A (110)-oriented surface of tetragonal Ag2HgI4 (terminated by a half layer of AgI2, with I beneath, from the bulk band edges) was studied in HSE06, where its ionisation energy equals 6.9 eV. The (001) surface of SrZrO3 (Cmcm) (ending in O over Zr2O2, from the bulk band edges) was studied in HSE06, where its ionisation energy equals 6.4 eV. Within r2SCAN, a (100)-oriented surface of monoclinic Ru2SeS3 (P2_1, no. 4) (terminated by 2 S, with Ru beneath, from the bulk band edges) is found to have an ionisation energy of 5.4 eV. A (001)-oriented surface of monoclinic LaP7 (P2_1/c, no. 14) (P-terminated, with P, P and P beneath, from the bulk band edges) was studied in r2SCAN, where its ionisation energy equals 5.6 eV. The (10-14) surface of α-NaFeO2 (R-3m) (ending in O over NaFe, from the bulk band edges) was studied in HSE06, where its ionisation energy equals 5.5 eV. Within r²SCAN+U, a (010)-oriented surface of monoclinic MnFeV4O12 (C2, no. 5) (terminated by 2 O, with MnV2 beneath, from the bulk band edges) is found to have an ionisation energy of 6.9 eV. Within r²SCAN+rVV10, the (100) surface of CsOH·3H2O (P21/c) (ending in half a plane of H over half a plane of O, half a plane of H and 2 H, from the bulk band edges) is found to have an ionisation energy of 6.8 eV. Within HSE06, a (110)-oriented surface of monoclinic Be2Si2As3P (C2, no. 5) (terminated by a half layer of As, with Be, As and Si beneath, from the bulk band edges) is found to have an ionisation energy of 5.0 eV. Within HSE06, the (001) surface of PbZr3O8 (I-42m) (ending in 2 O over 2 Zr, from the bulk band edges) is found to have an ionisation energy of 8.7 eV. The (311) surface of ZrAuIn (F-43m) (ending in half a plane of Au over In, from the bulk band edges) was studied in HSE06, where its ionisation energy equals 4.6 eV. A (10-1)-oriented surface of monoclinic MoO3 (Pc, no. 7) (terminated by a half layer of O, with O beneath, from the bulk band edges) was studied in HSE06, where its ionisation energy equals 9.2 eV. In experiments on MoO3 (Pnma), the ionisation energy is 9.5 eV. A (11-20)-oriented surface of rhombohedral KNO3 (R3m, no. 160) (O-terminated, with KNO beneath, from the bulk band edges) was studied in HSE06, where its ionisation energy equals 7.6 eV. Within HSE06, a (20-1)-oriented surface of monoclinic Ca2NiPtO6 (C2/m, no. 12) (terminated by a half layer of Ni, with 2 O beneath, from the bulk band edges) is found to have an ionisation energy of 5.3 eV. Within HSE06, the (11-2) surface of Ca5Si2N6 (C2/m) (ending in Ca over Ca2N2, from the bulk band edges) is found to have an ionisation energy of 3.2 eV. Within r²SCAN+rVV10, a (0001)-oriented surface of trigonal GeAs4Te7 (P-3m1, no. 164) (Te-terminated, with As, Te and As beneath, from the bulk band edges) is found to have an ionisation energy of 4.7 eV. Within r²SCAN+rVV10, a (0001)-oriented surface of rhombohedral SiAsTe3 (R-3, no. 148) (terminated by 3 Te, with Si beneath, from the bulk band edges) is found to have an ionisation energy of 4.8 eV.